According to DFT-HSE06, Si on C's site near the interface of nitrided SiO2 on the polar faces of 4H-SiC (3.8 Å into the 4H-SiC from interface 1, the Si face, (0001), of 4H-SiC against nitrided SiO2, at a site bonded to 4 Si) (remark: one site in one model; this method missed its lab check) has a vertical (+1 → 0) level relative to the valence band maximum of 4H-SiC of 0.67 eV, an ionic relaxation energy in charge state 0 after a vertical transition from charge state +1 of 0.38 eV, a vertical (0 → +1) level relative to the valence band maximum of 4H-SiC of -0.03 eV, an ionic relaxation energy in charge state +1 after a vertical transition from charge state 0 of 0.32 eV and a configuration coordinate displacement ΔQ for the +1/0 transition of 1.0 amu^½ Å.